At the MS0 level, Ti3HfK4S8 (space group R-3m, rhombohedral) (remark: doubtful: it includes the strain energy of another functional's geometry) shows an alloy formation enthalpy from the R-3m parent compounds KHfS2 and KTiS2 of -7.073 meV per atom.